Rb4Au6Se3S2 in P31m / r²SCAN+rVV10 / electrons per atom (filled shells, S 3p): 4.8 / band centre from the valence band top (filled shells, S 3p): -3.52 eV
CuMgMn3O8 in C2/m / r²SCAN+U / volume: 11.0 Å³/atom
C16H14O7 in P-1 / r²SCAN+rVV10 shifted to the HSE06 gap / refractive index at long wavelengths: 1.83 / electronic permittivity: 3.36 / refractive index at 589 nm: 2.05 / birefringence at long wavelengths: 0.588 / birefringence at 589 nm: 1.019 / onset of direct absorption at 1 per μm: 2.60 eV
Pd3ZnAl2 in P4/mmm / r2SCAN meta-GGA / electrons per atom (filled shells, Pd 4d): 9.4 / band centre from the Fermi level (filled shells, Pd 4d): -3.89 eV / electrons per atom (filled shells, Zn 3d): 10 / band centre from the Fermi level (filled shells, Zn 3d): -7.59 eV / electrons per atom (filled shells, Al 3p): 2.3 / band centre from the Fermi level (filled shells, Al 3p): -4.28 eV
Tl4SnS4 in P21/c / r²SCAN+rVV10 / elastic constant (C44): 10.9 GPa / elastic constant (C55): 11.5 GPa / elastic constant (C66): 10.8 GPa / elastic constant (C15): 2.9 GPa / elastic constant (C25): 1.5 GPa / elastic constant (C35): 4.0 GPa
Y2BiGaS6 in P21/m / r²SCAN+rVV10 / elastic constant (C46): -1.7 GPa
FeRuRhGe in F-43m / r2SCAN meta-GGA / magnetisation: 1.01 T / spin polarisation at Fermi level: -43 %
NaTlWCl6 in P-31c / r²SCAN+U+rVV10 / largest spin moment within a sphere: 1.27 μB
Sr2MgRh4Sb3 in P-4m2 / r2SCAN meta-GGA / resistivity times mean free path along worst axis: 25.7 ×10⁻¹⁶ Ω m²
EuMgRuH6 in F-43m / r2SCAN meta-GGA / electrons per atom (filled shells, Eu 5d): 1.8 / band centre from the valence band top (filled shells, Eu 5d): -5.32 eV / electrons per atom (filled shells, Eu 4f): 6.9 / band centre from the valence band top (filled shells, Eu 4f): -0.09 eV / electrons per atom (filled shells, Ru 4d): 7.6 / band centre from the valence band top (filled shells, Ru 4d): -3.85 eV
In4SnBi in Pmmn / r2SCAN meta-GGA / mean Bader charge (In): 0.13 e / mean Bader charge (Sn): -0.20 e / mean Bader charge (Bi): -0.33 e
Sr5CaS6 in C2/m / r²SCAN+rVV10 / shear modulus: 37.0 GPa / Young's modulus: 90.8 GPa / Poisson ratio: 0.23 / density: 3.50 g/cm³ / hydrostatic bulk modulus: 55.5 GPa / universal anisotropy index: 0.52
NH4Li2Be2F7 in Pnma / r2SCAN meta-GGA / electrons per atom (filled shells, N 2p): 4.2 / band centre from the valence band top (filled shells, N 2p): -5.27 eV / electrons per atom (filled shells, H 1s): 0.4 / band centre from the valence band top (filled shells, H 1s): -5.28 eV / electrons per atom (filled shells, F 2p): 5.7 / band centre from the valence band top (filled shells, F 2p): -1.30 eV
CuInGaO4 in R3m / r2SCAN meta-GGA / magnetic moment: 0.15 μB/atom
YZnInTe3 in Pnma / r²SCAN+rVV10 / distance to the next valence band: 0.00 eV
HfZrN in P3m1 / r2SCAN meta-GGA / states at the Fermi level per eV per atom of its element (Hf 5d): 0.93 / states at the Fermi level per eV per atom of its element (Zr 4d): 1.08 / states at the Fermi level per eV per atom of its element (N 2p): 0.15